{"formula": "Au2 Pt7 (0001)", "sg": "P3̄1m, #162", "case": "film thickness 13.7 Å", "xc": "r2SCAN", "average nearest-neighbor distance ⟨d_NN⟩ [Å]": 2.781, "extent of the slab's atomic coordinates along the surface normal [Å]": 11.61, "smallest interatomic separation [Å]": 2.746}
{"formula": "Cd2 Mg1 S1 Se2 (010)", "sg": "Cmc2₁, #36", "case": "film thickness 7.3 Å", "xc": "HSE06", "average nearest-neighbor distance ⟨d_NN⟩ [Å]": 2.491, "extent of the slab's atomic coordinates along the surface normal [Å]": 5.385, "smallest interatomic separation [Å]": 2.336}
{"formula": "Ga1 Mg8 (001)", "sg": "I4/mmm, #139", "case": "film thickness 6.6 Å", "xc": "r2SCAN", "average nearest-neighbor distance ⟨d_NN⟩ [Å]": 2.991, "extent of the slab's atomic coordinates along the surface normal [Å]": 4.377, "smallest interatomic separation [Å]": 2.812}
{"formula": "Rh2 Y2 Zn1 (100)", "sg": "C2/c, #15", "case": "film thickness 9.5 Å", "xc": "r2SCAN", "average nearest-neighbor distance ⟨d_NN⟩ [Å]": 2.622, "extent of the slab's atomic coordinates along the surface normal [Å]": 7.698, "smallest interatomic separation [Å]": 2.528}
{"formula": "Cd2 Ge1 P4 Sn1 (100)", "sg": "I4̄, #82", "case": "film thickness 5.8 Å", "xc": "r2SCAN", "average nearest-neighbor distance ⟨d_NN⟩ [Å]": 2.378, "extent of the slab's atomic coordinates along the surface normal [Å]": 5.439, "smallest interatomic separation [Å]": 2.192}
{"formula": "Ba2Sr3Pd", "sg": "Immm", "case": "(100) surface, 6.6 Å film", "xc": "r2SCAN", "average nearest-neighbor distance ⟨d_NN⟩ [Å]": 3.452, "extent of the slab's atomic coordinates along the surface normal [Å]": 4.512, "smallest interatomic separation [Å]": 2.990}
{"formula": "Si1 Ti2 Zn5 (100)", "sg": "Pbam, #55", "case": "film thickness 10.9 Å", "xc": "PBEsol", "average nearest-neighbor distance ⟨d_NN⟩ [Å]": 2.556, "extent of the slab's atomic coordinates along the surface normal [Å]": 10.47, "smallest interatomic separation [Å]": 2.473}
{"formula": "Ni1 Sc1 Sn1 (100)", "sg": "Pnma, #62", "case": "film thickness 6.6 Å", "xc": "r2SCAN", "average nearest-neighbor distance ⟨d_NN⟩ [Å]": 2.541, "extent of the slab's atomic coordinates along the surface normal [Å]": 6.308, "smallest interatomic separation [Å]": 2.488}
{"formula": "MoCoNi", "sg": "P3m1", "case": "(11-20) surface, 6.5 Å film", "xc": "PBEsol", "average nearest-neighbor distance ⟨d_NN⟩ [Å]": 2.396, "extent of the slab's atomic coordinates along the surface normal [Å]": 5.228, "smallest interatomic separation [Å]": 2.318}
{"formula": "Au1 Nb1 Rh1 (110)", "sg": "I4mm, #107", "case": "film thickness 11.9 Å", "xc": "r2SCAN", "average nearest-neighbor distance ⟨d_NN⟩ [Å]": 2.612, "extent of the slab's atomic coordinates along the surface normal [Å]": 9.835, "smallest interatomic separation [Å]": 2.486}
{"formula": "ScNb2O6", "sg": "P21/c", "case": "(001) surface, 5.7 Å film", "xc": "r2SCAN", "average nearest-neighbor distance ⟨d_NN⟩ [Å]": 1.923, "extent of the slab's atomic coordinates along the surface normal [Å]": 4.490, "smallest interatomic separation [Å]": 1.809}
{"formula": "B1 Ni2 Pd1 (010)", "sg": "Cmcm, #63", "case": "film thickness 8.3 Å", "xc": "r2SCAN", "average nearest-neighbor distance ⟨d_NN⟩ [Å]": 2.079, "extent of the slab's atomic coordinates along the surface normal [Å]": 7.053, "smallest interatomic separation [Å]": 2.007}